1. Pb2SbBr [R-3m]: PBE0 (remark: doubtful: the run may have ended in a false, metastable or unconverged electronic or spin state) theoretical smallest direct gap 0.209 eV
2. Co3Pt [Pm-3m, #221]: WC elastic Debye temperature 437.4 K
3. As2BGa3Sb2 [Pmm2, #25]: PBEsol shear modulus (Hill average) 38.61 GPa, Young's modulus (Hill average) 97.42 GPa, Poisson's ratio (Hill average) 0.262, Vickers hardness (empirical estimate) 5.830 GPa, longitudinal speed of sound in a polycrystal 4.638 km/s, transverse speed of sound in a polycrystal 2.635 km/s
4. GaGe2ScSe5 [P3m1, #156]: rVV10 (remark: without LO-TO splitting) highest zone-center phonon 264 cm⁻¹